Simulation summary

At the r2SCAN level, YNi2Pt3 in P6/mmm shows a per-atom electron population of the occupied Y(4d) states of 2.0, an Y 4d-band center vs. E_F (occupied states) of -3.12 eV, a per-atom electron population of the occupied Ni(3d) states of 8.8, a Ni 3d-band center vs. E_F (occupied states) of -1.61 eV, a per-atom electron population of the occupied Pt(5d) states of 9.0 and a Pt 5d-band center vs. E_F (occupied states) of -3.86 eV.
According to r2SCAN, Fe3Sn2Ge in P6/mmm has an imaginary dielectric function ε_2 (interband only) at 3 eV of 9.3 and an imaginary dielectric function ε_2 (interband only) at 5 eV of 12.
According to r2SCAN+U+rVV10 shifted to the HSE06 gap, manganese tetrafluoride in C2/c, No. 15 has a RI (long-wavelength limit) of 1.76, a high-frequency dielectric constant ε_∞ of 3.09, a refractive index n (λ = 589 nm) of 1.80, a zero-frequency electronic birefringence Δn(0) of 0.100, a Δn(589 nm) of 0.105 and an Abbe number of 25.
According to r2SCAN+rVV10, SrCa2SnS4 in P2/m, No. 10 has a NN Ca–S separation of 2.85 Å, a NN Sn–S separation of 2.94 Å and a NN Sr–S separation of 2.96 Å.